DFT results

At the r²SCAN+rVV10 level, Eu2SeI2 (R-3m) shows a hole effective mass in the ab plane of 4.2 m_0 and a c-axis hole effective mass of 36 m_0.
According to r²SCAN, Y5Pd4Ge6 (Immm) has a Ge 4p orbital occupancy per atom of 3.0 and an E_F-referenced center of mass of the occupied Ge 4p partial DOS of -3.07 eV.
According to r²SCAN+rVV10, Ba4PdTeI2 (P2/m) has a magnetic moment per atom of 0.20 μ_B/atom.
At the r²SCAN shifted to the HSE06 gap+SOC level, CaScNpO6 (P-31c) shows a refractive index for 589 nm light polarised normal to the c axis of 2.21 and a refractive index n in the crystallographic c direction at λ = 589 nm of 2.01.
According to r²SCAN, TaMoPt2 (I4/mmm) has an absorption cross section per particle volume (C_abs/V) for a small sphere immersed in water, 400 to 700 nm of 10 μm²/μm³ and an absorption cross section per particle volume (C_abs/V) for a small sphere immersed in water, 700 to 1350 nm of 3.3 μm²/μm³.
According to r²SCAN, Mg2Ir2Ga3 (C2/m) has a volume of 16.9 A^3/atom.
According to r²SCAN, Fr2RbTaPo4 (I-42m) has a r2SCAN band gap without spin-orbit coupling of 1.46 eV.
At the r²SCAN+rVV10 level, the 119Sn Mössbauer parameters of MnSn2Te3 (Pnma) shows a site-averaged isomer shift δ_IS (CaSnO3 or SnO2 reference) of 3.46 mm/s.
At the r²SCAN+U level, SrMn(PO4)2 (P-1) shows a d_NN(P–O) of 1.49 angstrom, a d_NN(Mn–O) of 1.82 angstrom and a d_NN(Sr–O) of 2.39 angstrom.
At the r²SCAN level, Y3MgCu2AgIn2 (Amm2) shows a R at λ = 450 nm of 49 %, a R at λ = 550 nm of 54 %, a R at λ = 633 nm of 57 % and a R at λ = 650 nm of 56 %.
At the r²SCAN+rVV10 level, RbMnTe2 (I-4m2) shows a log-log slope of magnetic moment versus volume of 0.34 and a B of 24.9 GPa.
At the r²SCAN level, YScPt (P-62m) shows a d_NN(Sc–Pt) of 2.67 angstrom and a d_NN(Y–Pt) of 2.91 angstrom.